Calculated properties

formula; space group; theory; remark; energy of mixing from Cd5S4Se and Zn5S4Se in the I-4 structure [meV/atom]
Cd₂S₄SeZn₃; P1, #1; WC; doubtful: it includes the strain energy of another functional's geometry; 7.498
Cd₄S₄SeZn; P1, #1; BEEF-vdW; doubtful: it includes the strain energy of another functional's geometry; 4.815